DFT results

adlayer of MeCp on Al-terminated D023-ZrAl3(110), A = 2.45 nm²
functional: RPBE//rev-vdW-DF2
remark: not checked against measurements; lies above a mixture of thinner and denser layers in rev-vdW-DF2
mean formation energy per adsorbate (3.3 per nm², against CH4(g) and H2(g)): 7.44 eV

adlayer of dmap on Al/Cu-terminated θ-CuAl2(101), 1.88 nm² cell, dmap: 1-dimethylamino-2-propoxide
functional: rev-vdW-DF2
remark: not checked against measurements; the surface itself rearranges; a forced packing, past saturation
mean formation energy per adsorbate (4.8 per nm², against CH4(g), H2O(g), NH3(g) and H2(g)): 3.62 eV

RuAl(110) slab with Al/Ru termination and a CH3O adsorbate layer, A = 1.01 nm²
functional: r²SCAN+rVV10//rev-vdW-DF2
remark: not checked against measurements; the surface itself rearranges; the slab's lower magnetic state isn't used
mean formation energy per adsorbate (9.9 per nm², against CH4(g), H2O(g) and H2(g)): 0.54 eV
mean formation energy per adsorbate (10.9 per nm², against CH4(g), H2O(g) and H2(g)): 0.66 eV
mean formation energy per adsorbate (11.8 per nm², against CH4(g), H2O(g) and H2(g)): 0.78 eV

adsorbed Cp layer on the Al-terminated Ni2Al3(10-11) surface, A = 1.21 nm²
functional: rev-vdW-DF2
remark: not checked against measurements; a forced packing, past saturation
mean formation energy per adsorbate (5.8 per nm², against CH4(g) and H2(g)): 6.00 eV

EtCp/Ir(100), A = 1.86 nm²
functional: rev-vdW-DF2
remark: not checked against measurements
mean formation energy per adsorbate (0.5 per nm², against CH4(g) and H2(g)): 3.85 eV
mean formation energy per adsorbate (1.1 per nm², against CH4(g) and H2(g)): 3.91 eV
mean formation energy per adsorbate (1.6 per nm², against CH4(g) and H2(g)): 3.93 eV
mean formation energy per adsorbate (2.1 per nm², against CH4(g) and H2(g)): 3.98 eV
mean formation energy per adsorbate (2.7 per nm², against CH4(g) and H2(g)): 4.07 eV

P overlayer of adatoms on Al-terminated NiAl(100), A = 1.0 nm²
functional: optB88-vdW//rev-vdW-DF2
remark: not checked against measurements; lies above a mixture of thinner and denser layers in rev-vdW-DF2
mean formation energy per adsorbate (7.0 per nm², against PH3(g) and H2(g)): -1.17 eV
mean formation energy per adsorbate (8.0 per nm², against PH3(g) and H2(g)): -1.03 eV

atomic O adsorbed on the Al/Cu-terminated (001) surface of η2-CuAl (axis setting b < c < a), A = 1.23 nm²
functional: RPBE//rev-vdW-DF2
remark: not checked against measurements; the surface itself rearranges
mean formation energy per adsorbate (8.1 per nm², against O2(g)): -3.53 eV